Computed values

formula; space group; case; experiment; theory; result
rhombohedral CoAuIn4; R-3m; -; -; rSCAN; computed energy gap 0.00 eV
monoclinic YInGaAs3; C2/m; -; -; DFT-PBE; V/N 23.4 Å3/atom
rhombohedral Hf2NbN2; R3m; on the lattice of Hf2ZrN2; -; DFT-PBE; "mean nearest-neighbour distance 2.281 Å; average nearest-neighbor distance at the 3-coordinate Nb site 2.258 Å"
cubic Sr2RuFeO6; Fm-3m; -; -; MACE-MPA-0 (machine-learned potential); "longitudinal sound velocity v_l (polycrystalline) 6.769 km s⁻¹; polycrystalline transverse sound velocity 3.567 km s⁻¹; Debye temperature from elastic constants 511.0 K"
hexagonal Pb3Si3N8; P-6; -; -; MACE-MPA-0 (machine-learned potential); "polycrystalline shear modulus in the Voigt-Reuss-Hill approximation 34.08 GPa; VRH Young's modulus 87.04 GPa; second-order elastic constant C11 100.5 GPa; second-order elastic constant C12 49.07 GPa; second-order elastic constant C13 27.67 GPa; second-order elastic constant C33 185.6 GPa"
hexagonal GeSi4C7; P-6; -; -; GLLB-SC; average electron effective mass 0.15 mₑ
RuNi3GeSi3; Pm; -; -; MACE-MPA-0 (machine-learned potential); "polycrystalline shear modulus in the Voigt-Reuss-Hill approximation 77.41 GPa; VRH Young's modulus 200.6 GPa"
fluorite titania; -; -; TiO2 (rutile, P42/mnm): bulk modulus 209 GPa (from high-pressure experiments); SevenNet-0 (machine-learned potential); incompressibility 264 GPa